{"formula": "Zr6SiB11", "sg": "P-62m, no. 189", "xc": "r²SCAN", "theoretical density [g/cm³]": 5.95, "E_hull (compound itself excluded from the hull) [meV/atom]": 80, "cohesive energy [eV per atom]": 6.89, "D(E_F) [per eV per atom]": 0.17}
{"formula": "BiMgSb2", "sg": "P21/m, no. 11", "xc": "r2SCAN+rVV10", "theoretical density [g/cm³]": 7.01, "cohesive energy [eV per atom]": 2.56, "D(E_F) [per eV per atom]": 0.488}
{"formula": "Ir3Y2Ge5", "sg": "P4/mnc, no. 128", "xc": "r²SCAN", "theoretical density [g/cm³]": 10.59, "E_hull (compound itself excluded from the hull) [meV/atom]": 133, "cohesive energy [eV per atom]": 5.55, "D(E_F) [per eV per atom]": 0.40}
{"formula": "Hf2B2C", "sg": "R-3m, no. 166", "xc": "r²SCAN", "theoretical density [g/cm³]": 11.85, "E_hull (compound itself excluded from the hull) [meV/atom]": 34, "cohesive energy [eV per atom]": 7.59, "D(E_F) [per eV per atom]": 0.09}
{"formula": "NiCoP4", "sg": "P2/m, no. 10", "xc": "r²SCAN", "theoretical density [g/cm³]": 4.99, "E_hull (compound itself excluded from the hull) [meV/atom]": 33, "cohesive energy [eV per atom]": 4.28, "D(E_F) [per eV per atom]": 0.18}
{"formula": "ZnMgNa2P2", "sg": "Pna21, no. 33", "xc": "r²SCAN", "theoretical density [g/cm³]": 2.90, "E_hull (compound itself excluded from the hull) [meV/atom]": 59, "cohesive energy [eV per atom]": 2.62}
{"formula": "SiAsS", "sg": "Pnma, no. 62", "xc": "r²SCAN", "theoretical density [g/cm³]": 3.24, "E_hull (compound itself excluded from the hull) [meV/atom]": 99, "cohesive energy [eV per atom]": 3.84}
{"formula": "Mg3B4F2", "sg": "P-3m1, no. 164", "xc": "vdW-DF3-opt2", "theoretical density [g/cm³]": 2.74, "D(E_F) [per eV per atom]": 0.173}